formula  system  functional  remark  result
gaseous V(OEt)4  -  PBE0-D3(BJ)  -  shortest centre–ligand V–O bond length 1.763 Å; d_max(V-O), center to ligand 1.778 Å; IAO atomic charge at the V centre 1.50 e; QTAIM atomic charge q(V) at the central atom 2.16 e
gaseous VO(OH)⁻  quartet, anion of: hydroxooxovanadium  ωB97X-D3(BJ)  -  minimum V–O distance between central atom and ligand 1.639 Å; maximum V–O distance (central atom to ligand) 1.903 Å; O–V–O valence angle 141 deg
gaseous [V(OH)4]2  -  PBE0-D3(BJ)  a ground state's spin is unsure  shortest centre–ligand V–O bond length 1.750 Å; d_max(V-O), center to ligand 2.013 Å; IAO atomic charge at the V centre 1.58 e; QTAIM atomic charge q(V) at the central atom 2.23 e; M···M distance (M = central atom) 3.147 Å
gaseous VO(OH)2⁻  triplet, anion of: dihydroxooxovanadium  ωB97X-D3(BJ)  -  minimum V–O distance between central atom and ligand 1.629 Å; maximum V–O distance (central atom to ligand) 1.917 Å; smallest ∠(O–V–O) 114 deg; largest angle subtended at V by two O atoms 123 deg
gaseous V(OH)4  -  PBE0-D3(BJ)  -  shortest centre–ligand V–O bond length 1.768 Å; d_max(V-O), center to ligand 1.780 Å; IAO atomic charge at the V centre 1.57 e; QTAIM atomic charge q(V) at the central atom 2.20 e